First-principles data

Task: estimate the r2SCAN+rVV10 result for magnesium cadmium selenide (Mg3CdSe4) (P-43m).
Answer: K/G 3.14, v_l 4.33 km s⁻¹, sound velocity v_T (shear mode) 2.05 km s⁻¹, average sound velocity 2.30 km s⁻¹, Θ_D 230 K and minimum lattice thermal conductivity κ_min 0.53 W/m·K

Task: estimate the DFT-r2SCAN result for the Hf-Mo-Sn compound HfMoSn (I4mm) (remark: metallic, and in good metals electrons carry most of the heat).
Answer: K/G 1.82, v_l 4.89 km s⁻¹, sound velocity v_T (shear mode) 2.76 km s⁻¹, average sound velocity 3.07 km s⁻¹, Θ_D 341 K and minimum lattice thermal conductivity κ_min 0.81 W/m·K

Q: What does DFT-r2SCAN give for the Ni-Al compound NiAl14 (P4_2/mnm) (remark: metallic, and in good metals electrons carry most of the heat)?
A: The K/G is 4.39, the v_l is 6.35 km s⁻¹, the sound velocity v_T (shear mode) is 2.66 km s⁻¹, the average sound velocity is 3.00 km s⁻¹, the Θ_D is 358 K and the minimum lattice thermal conductivity κ_min is 1.0 W/m·K.

Q: What does r2SCAN+U give for AlVAsO6 (P4_2nm)?
A: The K/G is 1.62, the v_l is 9.58 km s⁻¹, the sound velocity v_T (shear mode) is 5.58 km s⁻¹, the average sound velocity is 6.19 km s⁻¹, the Θ_D is 879 K and the minimum lattice thermal conductivity κ_min is 2.6 W/m·K.

Task: estimate the DFT-r2SCAN result for Sc8Si3Te4S (R-3m) (remark: metallic, and in good metals electrons carry most of the heat).
Answer: K/G 1.52, v_l 5.58 km s⁻¹, sound velocity v_T (shear mode) 3.30 km s⁻¹, average sound velocity 3.66 km s⁻¹, Θ_D 385 K and minimum lattice thermal conductivity κ_min 0.85 W/m·K

Q: What does DFT-r2SCAN give for La2Ir4Ga3Sn (P-4m2) (remark: metallic, and in good metals electrons carry most of the heat)?
A: The K/G is 3.87, the v_l is 4.05 km s⁻¹, the sound velocity v_T (shear mode) is 1.77 km s⁻¹, the average sound velocity is 2.00 km s⁻¹, the Θ_D is 221 K and the minimum lattice thermal conductivity κ_min is 0.58 W/m·K.

Q: What does r2SCAN+rVV10 give for MnOSe (Pnma)?
A: The K/G is 1.65, the v_l is 4.01 km s⁻¹, the sound velocity v_T (shear mode) is 2.32 km s⁻¹, the average sound velocity is 2.58 km s⁻¹, the Θ_D is 307 K and the minimum lattice thermal conductivity κ_min is 0.77 W/m·K.

Q: What does DFT-r2SCAN give for titanium molybdenum phosphide (Ti2MoP2) (P4/mbm) (remark: metallic, and in good metals electrons carry most of the heat)?
A: The K/G is 1.68, the v_l is 7.36 km s⁻¹, the sound velocity v_T (shear mode) is 4.24 km s⁻¹, the average sound velocity is 4.70 km s⁻¹, the Θ_D is 580 K and the minimum lattice thermal conductivity κ_min is 1.5 W/m·K.

Task: estimate the DFT-r2SCAN result for the Ti-Co-Pt compound Ti4Co2Pt3 (P-3m1) (remark: metallic, and in good metals electrons carry most of the heat).
Answer: K/G 3.30, v_l 4.81 km s⁻¹, sound velocity v_T (shear mode) 2.24 km s⁻¹, average sound velocity 2.52 km s⁻¹, Θ_D 305 K and minimum lattice thermal conductivity κ_min 0.86 W/m·K

Q: What does DFT-r2SCAN give for the Sc-Ru-Au compound Sc5RuAu4 (P4/mmm) (remark: metallic, and in good metals electrons carry most of the heat)?
A: The K/G is 2.85, the v_l is 4.27 km s⁻¹, the sound velocity v_T (shear mode) is 2.09 km s⁻¹, the average sound velocity is 2.34 km s⁻¹, the Θ_D is 263 K and the minimum lattice thermal conductivity κ_min is 0.67 W/m·K.

Task: estimate the DFT-r2SCAN result for ThTi2O6 (C2/c).
Answer: K/G 2.39, v_l 6.52 km s⁻¹, sound velocity v_T (shear mode) 3.38 km s⁻¹, average sound velocity 3.78 km s⁻¹, Θ_D 489 K and minimum lattice thermal conductivity κ_min 1.4 W/m·K

Q: What does DFT-r2SCAN give for the La-Ni-Al compound La2NiAl10 (I4/mmm) (remark: metallic, and in good metals electrons carry most of the heat)?
A: The K/G is 1.59, the v_l is 6.16 km s⁻¹, the sound velocity v_T (shear mode) is 3.60 km s⁻¹, the average sound velocity is 3.99 km s⁻¹, the Θ_D is 441 K and the minimum lattice thermal conductivity κ_min is 1.0 W/m·K.